K3Sc2HfTe6 (space group C2/m) | r²SCAN+rVV10 | resistivity times mean free path along worst axis 181 ×10⁻¹⁶ Ω m²
tetragonal Ti₂VFe (space group P4/mmm) | r2SCAN | states at the Fermi level 0.74 per eV per atom